Computed values

We ran HSE06 on substitutional phosphorus on the aluminum site in ordered AlSb0.75As0.25 (space group P-43m) (ordered alloy) and found that its emission width at 300 K (electron capture at charge +1) is 0.24 eV.